Simulation summary

PBEsol run on orthorhombic Ga₂Lu₂La [Fmmm] finished: N(E) within ~0.4 eV of EF = 0.842 states/eV per atom
HSE06+D3 run on orthorhombic N₃Cl [Cmc2₁], at 2 GPa finished: average volume per atom = 16 Å3/atom
OFR2 run on VSnS2Se2 [P-3m1], -2% biaxial strain in the (0001) plane finished: calculated Eg = 0.0 eV
PET-MAD-S 1.6 (machine-learned potential) run on trigonal PbCs₂F₆ [P3̄m1] finished: formation energy per atom = -2.7 eV atom⁻¹
HSE06 run on tetragonal ScAgS₂ [I4̄2d] finished: average volume per atom = 24 Å3/atom
r²SCAN run on tetragonal MgGa₂ZnBa [I4̄m2] finished: ρ0λ along c = 13.93 10⁻¹⁶ Ω m²
r²SCAN run on tetragonal AlMo₂Ti₃ [P4/mmm] finished: length of lattice vector a = 3.233 Å, lattice parameter c = 9.190 Å, mass density = 6.268 g/cc, average nearest-neighbor distance = 2.706 Å, average bond length from Mo to its 14 closest atoms = 2.920 Å
rSCAN run on Ge5SiN8 [F-43m], +0.75% biaxial strain in the (111) plane finished: calculated minimum direct band gap = 2.396 eV